Calculations on Pb2HfRuO6 in Fm-3m, #225 with MACE-MPA-0 (machine-learned potential) yield a volume per atom of 13.6 Å3/atom.